Computed values

The reaction O-VO(OiPr)2* + H → O-VO(OiPr)* + iPrOH (ligand's removal by a hydrogen atom; following O-H* + VO(OiPr)3 → O-VO(OiPr)2* + iPrOH; the grafted V is bonded to one O of the surface) on hydroxylated (101) surface of α-cristobalite SiO2, 4.9 OH nm⁻², all single silanols (in-plane supercell area 1.63 nm²) was studied in ωB97M-V//r2SCAN+rVV10 with a CCSD(T) cluster correction (remark: not checked against measurements), where its forward reaction barrier from the adsorbed state equals 0.38 eV, its reverse barrier height with respect to the products in their adsorbed state equals 2.99 eV and its overall energy barrier including desorption (largest rise from any state to a later one) equals 1.26 eV.

Within PBEsol on HSE06 geometries, interstitial H (charge +2; spin moment 1 μB; 5.0 Å into the amorphous Hf0.5Zr0.5O2 from the interface; nearest its centre are H at 0.0 Å, O at 1.0 Å and O at 2.1 Å) in a stack of Hf0.5Zr0.5O2 on SiO2 (both amorphous) (remark: atoms' shifts narrowly missed their lab check; one small model of the interface) is found to have a defect-induced initial-state O 1s CLS of a single atom at 1.0 Å from the centre of the defect of 1.58 eV, a defect-induced initial-state O 1s CLS of a single atom at 2.1 Å from the centre of the defect of 0.48 eV, a defect-induced initial-state O 1s CLS of a single atom at 2.4 Å from the centre of the defect of 0.29 eV, a defect-induced initial-state Zr 3d CLS of a single atom at 2.6 Å from the centre of the defect of 0.39 eV, a defect-induced initial-state O 1s CLS of a single atom at 2.7 Å from the centre of the defect of 0.24 eV and a defect-induced initial-state Zr 3d CLS of a single atom at 2.7 Å from the centre of the defect of 0.38 eV.

Within ωB97M-V/SMD//B3LYP-D4, the first transition state in the aqueous cleavage of the W-O bond of WO2(OH)-OWO2OH (a cluster model of WO3) by HF (2 further explicit waters, etchant at 1 mol/L, a path on which the metal first binds the new group; at this point: W-F forms and H transfer) is found to have a W–O(leaving group) Wiberg bond index of 0.84, a central W atomic charge (IAO) of 2.11 e, a net atomic charge of the leaving O from IAO population analysis of -0.82 e and a Wiberg bond order of the W–F bond being formed of 0.16.

One impact of a neutral 50 eV Ar atom on Si(100)-(2×1), with one Br on each dimer atom (incident along the normal, on a line that passes 0.93 Å from Br 2.1 Å above the top and 0.70 Å from Si at the top, slab at 0 K, at the moment of the greatest force on the projectile) was studied in DFT-r2SCAN (remark: not checked against measurements; one trajectory, not a mean), where its E_pot relative to the resting slab plus the isolated projectile equals 22.55 eV.